First-principles data

Calculations on a zero-bias junction of FE Hf0.5Zr0.5O2(001) (Pca2_1) with N-terminated TiN(111) on both sides (8-cation-layer single-domain film, chemically ordered alloy, rock-salt TiN electrodes strained to match it, abrupt interfaces, polarization relative to cubic fluorite, O-enriched top interface (1/2 atom added per outermost cation), polarized toward the top electrode) with HSE06 band edges on the r²SCAN+rVV10 line-up (remark: this method missed its lab check; an electrode reconstructed) yield an n-type Schottky barrier with polarisation pointing away from the interface of 2.69 eV, a conduction-band offset from the electrode Fermi level (P toward the interface) of 3.10 eV, a φ_Bp at the interface where P points from the electrode into the film of 3.07 eV and a hole barrier Φ_h at the interface with positive bound polarization charge of 2.66 eV.